Simulation summary

When the (100) Zn2CdO3 surface (space group No. 119) (5.0 Å thick film) is calculated with HSE06, the ionization potential is 6.3 eV. When the (110) SrH4N2 surface (space group No. 141) (5.8 Å thick film) is calculated with PBEsol, the conduction band minimum below the vacuum level is 1.8 eV. We ran r2SCAN on the Te_Se defect (4-fold site) in GaCo4Se8 (space group No. 119) (1-in-16 replacement) and found that its average DOS within approximately ±0.4 eV of the Fermi level is 0.502 states/eV per atom. When the (010) CoRuBaO5 surface (space group No. 15) (9.3 Å thick film) is calculated with PBEsol, the average DOS within approximately ±0.2 eV of the Fermi level is 0.537 states/eV per atom, the spin polarization around the Fermi energy is -55.80 % and the largest on-site spin moment is 2.368 μ_B. We ran HSE06 on the V_As^{0} defect in In4N2AsSb (space group No. 25) (32 atoms per supercell) and found that its average DOS within approximately ±0.4 eV of the Fermi level is 0.108 states/eV per atom. When Ag6SiGeTe8 (space group No. 6) is calculated with r2SCAN, the average DOS within approximately ±0.4 eV of the Fermi level is 0.507 states/eV per atom and the energy relative to the composition-weighted average of Ag3SiTe4 and Ag3GeTe4 in their Pmn21 forms is 0.246 meV atom⁻¹. We ran PBEsol on Y6AsN2S2 (space group No. 12) and found that its θD from the mean sound velocity is 419.4 K. We ran HISS on the (100) ZrSc4N4 surface (space group No. 87) (10.7 Å thick film) and found that its work function Φ is 2.3 eV. We ran HSE06 on a neutral N interstitial in Mg15Si (space group P-6m2) (48-atom cell) and found that its average DOS within approximately ±0.4 eV of the Fermi level is 0.340 states/eV per atom. When a neutral Fe vacancy in Fe2GaAl (space group Fm-3m) (32-atom cell, from the pure elements) is calculated with PBEsol, the formation enthalpy is 0.4 eV. We ran HSE06+D3 on CrAgO3F (space group No. 12) and found that its calculated smallest direct gap is 3.253 eV. We ran LDA on the V_Br^{0} defect in PH4Br (space group No. 129) (48-site supercell, all Δμ = 0 relative to the elemental phases) (remark: doubtful: it includes the strain energy of another functional's geometry) and found that its formation enthalpy is 5.1 eV. When CrCo3Te4Br4 (space group P1) is calculated with r2SCAN+rVV10 (remark: doubtful: the gap is so narrow that the bands may be inverted), the conduction-band effective mass is 0.63 m_e. When Ag8Ge (space group No. 12) is calculated with PBEsol, the average volume per atom is 17 Å³ per atom. When an ultrathin sheet of MgI2 (space group No. 156) (1L) is calculated with GW (G0W0@r2SCAN), the calculated band-gap energy is 6.4 eV. When the S_Se defect in Sb2Se2Te (space group No. 166) (1-in-14 replacement) is calculated with PBEsol+D3(BJ) (remark: doubtful: it includes the strain energy of another functional's geometry), the substitution energy E_sub is -0.1 eV.